Computed values

compound, space group, case, theory, result
LaBiGeO6, P312, -, r²SCAN+rVV10, ΔHf -2.11 eV atom⁻¹
MgGa2Se4, P-3m1, -, HSE06+D3, V/N 23.1 Å³/atom
Li2PtGe2Si, "Cmcm, orthorhombic", -, r2SCAN meta-GGA, V/N 15.7 Å³/atom
CsBaInTe3 (cesium barium indium telluride), "Cmcm, orthorhombic", compare: mixture, RPBE against the same mixture, energy above the competing-phase mixture (RPBE) -10 meV/atom
Pt3In8, Cmmm, -, DFT (PBE), D_calc 9.66 g cm⁻³; E_compound − E_competing phases 32 meV/atom; cohesive energy 3.55 eV atom⁻¹; density of states at the Fermi level 0.44 per eV per atom
AlSnTaO6, P42nm, -, r²SCAN+rVV10, D_calc 7.23 g cm⁻³; E_compound − E_competing phases 38 meV/atom; cohesive energy 6.42 eV atom⁻¹
CaCo2Ge2 (calcium cobalt germanide), "I4/mmm, tetragonal", NM calculation, DFT (PBE), ΔHf -0.47 eV atom⁻¹
BaMgPt, P4/nmm, -, r²SCAN+rVV10, ΔHf -0.72 eV atom⁻¹